{"compound": "breakdown of Ru(CH3)Cl3 already adsorbed on ruthenium (0001) into RuCl3* and CH3*", "method": "optB88-vdW//rev-vdW-DF2", "remark": "this method puts whole depositions too far uphill", "reaction energy (each species adsorbed separately) [eV]": 0.10}
{"compound": "amorphous SiO2 with 4.1 OH/nm²", "system": "reaction O-H* + SiH2(NEt2)2 → O-SiH2(NEt2)* + HNEt2 (first ligand exchange), 1.45 nm² simulation cell", "method": "HSE06-D3(BJ)//r²SCAN+rVV10", "remark": "not checked against measurements; one patch of a glass that a learned potential made; the by-product is still bonded", "reaction energy (from the separated reactants to the adsorbed products, before desorption) [eV]": -1.22, "desorption energy of the gaseous product [eV]": -0.03}
{"compound": "reaction Co(iPr-amd)2* → Co(CH3CH(CH2)NC(CH3)NCH(CH3)CH3)(iPr-amd)* + H* on Co(0001)", "system": "iPr-amd: N,N'-diisopropylacetamidinate", "method": "RPBE//rev-vdW-DF2", "remark": "this method puts whole depositions too far uphill; may be bound too weakly, as this method favours another spin", "reaction energy (each species adsorbed separately) [eV]": 0.23}
{"compound": "scission of surface-bound (CH3)3CNH into surface-bound CH3C(CH3)NH and CH3 on the N/Ti termination of TiN(100)", "method": "r²SCAN+rVV10//rev-vdW-DF2", "remark": "not checked against measurements", "reaction energy (each species adsorbed separately) [eV]": 0.71}
{"compound": "H-covered Si0.5Ge0.5(100) surface (2×1, 1 H on each dimer atom)", "system": "etch step H(g) → H (on the site's neighbour Si), with none of the surface's bonds parted (the first reaction of H• near the Si-Si back bond of (*Si)2SiH2; once the site has reacted with 1 H2), at a site with one Si that starts bonded to Si at 2.35, Si at 2.36, Si at 2.39 and Ge at 2.41 Å, 1.22 nm² cell", "method": "HSE06-D3(BJ)//r²SCAN+rVV10", "remark": "not checked against measurements; one random arrangement of the alloy", "reaction energy (from the separated reactants to the product) [eV]": -0.66}
{"compound": "amorphous TiO2 with 4.1 OH/nm²", "system": "reaction Hf(MeCp)2Me(OMe) → Hf(MeCp)2(OMe)* + Me* (Hf(MeCp)2Me(OMe) = methoxo(methyl)bis(methylcyclopentadienyl)hafnium), 1.46 nm² periodic slab model", "method": "rev-vdW-DF2//r²SCAN+rVV10", "remark": "not checked against measurements; one patch of a glass that a learned potential made", "reaction energy (from the separated reactants to the adsorbed products, with the surface annealed) [eV]": -1.20}
{"compound": "bare (110) face of molybdenum", "system": "reaction C4H4N* + H2 → pyrrole + H* at a full inhibitor layer of pyrrole (bound by pyrrole → C4H4N* + ½ H2; 4.6 per nm²), 1.54 nm² periodic slab model", "method": "RPBE//r²SCAN+rVV10", "remark": "r2SCAN+rVV10 missed its lab check on layers' densities and losses", "reaction energy (from the separated reactants to the adsorbed products) [eV]": -1.00, "reaction energy (from the separated reactants to the separated products) [eV]": -1.23, "desorption energy of the gaseous product [eV]": -0.23}
{"compound": "the reaction star-C4* → CCC* + C* on Ni/Si-terminated NiSi(111)", "system": "star-C4: three bare carbon atoms around a fourth", "method": "r²SCAN+rVV10//rev-vdW-DF2", "remark": "not checked against measurements; the surface itself rearranges", "reaction energy (each species adsorbed separately) [eV]": -1.11}